Simulation summary

Formula, Space group, Functional, Result
clinopyroxene CaNiGe2O6, -, r²SCAN+U, hole effective mass along the c axis 2.7 m_e; b-axis hole effective mass 21 m_e
Ba2Lu(BO3)2Cl, "P21/m, No. 11", r2SCAN, b-axis hole effective mass 2.1 m_e; hole effective mass along a direction 24° from [10−1] 3.8 m_e; hole effective mass along a direction 7° from [101] 22 m_e
KIn2TiBr6, "P-1, No. 2", r²SCAN+U+rVV10, mh at 7° to [100] 0.95 m_e; hole effective mass along a direction 20° from [1−1−1] 2.3 m_e; hole effective mass at 19 degrees from the direction perpendicular to the ab plane 5.5 m_e
Ba2Ca2P2O, "I4/mmm, No. 139", r²SCAN+rVV10, ab-plane hole mass 0.27 m_e; hole effective mass along the c axis 1.8 m_e
YCl2, "R3m, No. 160", r²SCAN+rVV10, ab-plane hole mass 0.52 m_e; hole effective mass along the c axis 1.0 m_e
BaMnMo2O8, R-3, r²SCAN+U, ab-plane hole mass 8.3 m_e
Ca2Zn(BO3)2, C2/m, r2SCAN, b-axis hole effective mass 0.66 m_e; hole effective mass at 11 degrees from the direction perpendicular to the ab plane 3.7 m_e; mh at 11° to [100] 12 m_e
NaTi2O2(AsO4), C2/c, r2SCAN, hole effective mass along a direction 8° from [101] 1.7 m_e; b-axis hole effective mass 2.6 m_e; hole mass 23° off the c-axis 5.2 m_e
Sr6Te3SeS2, C2/m, r²SCAN+rVV10, hole effective mass along [100] 0.61 m_e; b-axis hole effective mass 0.61 m_e; hole effective mass mh* normal to the (001) plane 1.2 m_e
U2NpO6, "P-3m1, No. 164", r²SCAN+U, ab-plane hole mass 3.6 m_e; hole effective mass along the c axis 49 m_e
K2CaMnBr6, "R-3, No. 148", r²SCAN+U+rVV10, ab-plane hole mass 21 m_e; hole effective mass along the c axis 7.2 m_e
Sc(H2PO4)3, "R3c, No. 161", r2SCAN, ab-plane hole mass 7.5 m_e; hole effective mass along the c axis 11 m_e